At the DFT-r2SCAN level, interstitial O in amorphous In-Ga oxide (In:Ga = 3:1) (at a site where it rests at charge 0 as a peroxide ion, with O bonded to Ga at 2.07 Å, In at 2.25 Å, In at 2.61 Å, and O bonded to In at 2.05 Å, In at 2.19 Å) (remark: a learned potential made the glass; not checked against measurements, and a related check on crystals missed; one site in one model) shows an E(0/-2) - E_VBM of 0.92 eV.
According to DD-RSH-CAM, substitutional arsenic on the selenium site in orthorhombic GeSe (remark: may be too deep; this method missed its lab check) has an E(0/-1) - E_VBM of 0.18 eV and an E_CBM - E(0/-1) of 1.12 eV.
At the DD-RSH-CAM level, As on Ta's site in ferroelectric LiTaO3 (R3c) shows an E(+1/0) - E_VBM of 1.94 eV, an E_CBM - E(+1/0) of 4.68 eV, an E(0/-2) - E_VBM of 4.58 eV and an E_CBM - E(0/-2) of 2.04 eV.
According to r²SCAN with HSE06 band edges + a hydrogenic model with r²SCAN's band mass, interstitial W in wurtzite InN (P63mc) (remark: an unsure finite-size correction; a lower state may be missing; spin-orbit coupling matters here, and is left out; less sure for a partly filled d or f shell; this method missed its lab check) has an E(+1/0) - E_VBM of 0.67 eV and an E_CBM - E(+1/0) of 0.01 eV.
At the DD-RSH-CAM level, substitutional iridium on the silicon site in orthorhombic Si2ON2 (Cmc21) (remark: spin-orbit coupling matters here, and is left out; less sure for a partly filled d or f shell; the host's gap may be too wide) shows an E(-2/-3) - E_VBM of 5.89 eV, an E_CBM - E(-2/-3) of 2.21 eV, an E(-3/-4) - E_VBM of 7.09 eV and an E_CBM - E(-3/-4) of 1.02 eV.
According to DD-RSH-CAM, N on Sb's site in zinc-blende GaSb (F-43m) (remark: an unsure finite-size correction; spin-orbit coupling matters here, and is left out; may be too deep; a charge may not be stable) has an E(-1/-2) - E_VBM of 0.85 eV and an E_CBM - E(-1/-2) of 0.16 eV.
According to DFT-r2SCAN, substitutional boron on the silicon site in β-Si3N4 (P63/m) (total magnetic moment 1 μB for q = 0 and 0 μB for q = -1) (remark: this method missed its lab check) has an E(0/-1) - E_VBM of 0.34 eV and an E_CBM - E(0/-1) of 4.64 eV.
According to dielectric-dependent range-separated hybrid r²SCAN, an adatom of Hf on free-standing monolayer InSe (remark: such values missed their lab check) has an E(+2/+1) - E_VBM of 0.94 eV, an E_CBM - E(+2/+1) of 2.24 eV and a charge-state transition energy E(+2/+1) on the absolute vacuum scale of -6.01 eV.
According to DFT-r2SCAN, amorphous In2O3 with one O atom replaced by N (average over sites) (remark: a learned potential made the glass; not checked against measurements, and a related check on crystals missed) has an E(+1/-1) - E_VBM of 0.90 eV.
At the r²SCAN+rVV10 with spin–orbit coupling level, Au_Pd substitutional impurity in unsupported 2D penta-PdS2 (remark: such values missed their lab check) shows an E(+1/0) - E_VBM of 0.48 eV, an E_CBM - E(+1/0) of 0.93 eV, a charge-state transition energy E(+1/0) on the absolute vacuum scale of -5.26 eV, an E(0/-1) - E_VBM of 1.80 eV, an E_CBM - E(0/-1) of -0.39 eV and a charge-state transition energy E(0/-1) on the absolute vacuum scale of -3.94 eV.
According to DD-r²SCAN, Ga on Hf's site next to a vacancy of O in HfZrO4 (Pc) (an ordered alloy, in its lowest form at each charge) (remark: its two charges lie on unlike sites or axes; not checked against measurements) has an E(+1/-1) - E_VBM of 4.18 eV, a pressure coefficient of the (+1/-1) transition level relative to the valence band maximum of 13 meV/GPa and a pressure coefficient of EC − ε(+1/-1) of 1 meV/GPa.
According to DFT-r2SCAN, an interstitial In in porous organosilicate glass (SiCOH) (methyl:Si ratio 2:3) (cell average, taking the minimum-energy configuration from each cell) (remark: not checked against measurements; the glass is a bond-switching model) has an E(+1/0) - E_VBM of 4.22 eV.